Compound	Case	Method	Remark	¹⁷O NMR quadrupolar coupling parameter C_Q [MHz]
amorphous InGaZnO4 of low density (4.75 g/cm³)	O atom (bonded to 1 In, 2 Ga and 1 Zn; 3.12 Å from the defect) at an O vacancy holding one H (charge +1; as H on metal; the missing O was bonded to 1 In, 1 Ga and 2 Zn; nearest metals Zn at 1.7 Å, Zn at 1.9 Å, Ga at 2.2 Å, In at 2.5 Å and Zn at 3.1 Å)	LAK on r2SCAN geometries	such values missed their lab check; a learned potential made the glass	-3.35